a-InGaZnO (In:Ga:Zn = 3:2:1), O atom (bonded to 2 In, 1 Ga and 1 Zn; 3.76 Å from the defect) at an O vacancy holding one H (charge +1; as H on metal; the missing O was bonded to 3 In and 1 Ga; nearest metals In at 1.9 Å, In at 2.2 Å, In at 2.6 Å, Ga at 2.7 Å and In at 3.8 Å)
functional: r²SCAN
remark: not checked against measurements; a learned potential made the glass; without the cell's charged background, about 0.2 eV higher per unit of positive charge; with the core hole its sign may differ
O 1s BE shift (initial state only) vs. mean O BE of the defect-free film: 0.34 eV
change in the atom's initial-state O 1s binding energy on introducing the defect: -0.05 eV

reaction dmap* → CH3N(CH3)CH2C(CH3)O* + H* on Cu(111), dmap: 1-dimethylamino-2-propoxide
functional: rev-vdW-DF2
dTS(C-H), breaking bond: 1.68 angstrom
abs(ν_imag) at the TS, rigid slab: 711 1/cm
transition-state net Bader charge of the adsorbate: -0.44 e
zero-point energy contribution to the forward activation barrier: -0.21 eV

gas-phase reaction TeH(tBu) → Te + isobutane
functional: ωB97M-V//PBE0-D3(BJ)
remark: not checked against measurements; the products need a change of spin
ΔH‡_298K for a single step: 161.8 kJ mol⁻¹
activation Gibbs energy ΔG‡ at 298 K and 1 bar for a single step: 162 kJ mol⁻¹
activation Gibbs energy ΔG‡ at 500 K and 1 bar for a single step: 162 kJ mol⁻¹
activation Gibbs energy ΔG‡ at 700 K and 1 bar for a single step: 163 kJ mol⁻¹

the gas-phase dissociative ionization e⁻ + ScOF → ScF⁺ + O + 2 e⁻
functional: PBE0-D3(BJ)//ωB97X-D3(BJ)
remark: not checked against measurements
thermodynamic threshold energy at 0 K: 13.05 eV

splitting of SiCl(CH3)3* into co-products SiCl(CH3)2* and CH3* on the (110) face of molybdenum
functional: RPBE//rev-vdW-DF2
remark: the path may rise further; only an estimate, as no saddle converged; a reactant or product has no intact minimum; further bonds break past the saddle; the reactant is unbound in this method, so this means little
energy barrier for the surface reaction from the adsorbed initial state: 0.79 eV

nickel monoaluminide [Pm-3m, #221], under [211] uniaxial tensile stress
functional: RPBE
remark: not checked against measurements
engineering tensile strain at peak stress: 20 %

reaction AlCpI2* → AlI2* + (Cp)* on Al-terminated γ-TiAl(110)
functional: harmonic transition-state theory on r2SCAN+rVV10//rev-vdW-DF2
remark: the same calculation in rev-vdW-DF2 missed its lab check on barriers; no saddle was found on the path; the slab's lower magnetic state isn't used
log10(k1/s⁻¹), forward step, T = 200 °C: 4.4
log10(k1/s⁻¹), forward step, T = 300 °C: 6.1
log10(k1/s⁻¹), forward step, T = 400 °C: 7.4
log10 of the site-normalized backward rate constant in s⁻¹ at unit coverages, 300 °C: 3.5
log10 of the reactive uptake coefficient per gas-surface collision at T = 300 °C: 0.0

low quartz (silicon(IV) oxide), Li interstitial defect (Li_i), charge 0, spin 1/2, about C1 symmetry, nucleus: Si with 4 O at 1.65 to 1.76 Å, with the most spin
functional: DD-PBE0 on HSE06 geometries
remark: this charge is never the stable one; its structure isn't quite that of the measured centre; the isotropic part lacks core polarization
isotropic ²⁹Si hyperfine parameter A_iso: -1050 MHz
²⁹Si anisotropic hyperfine parameter b (with A∥ = a + 2b): -41.7 MHz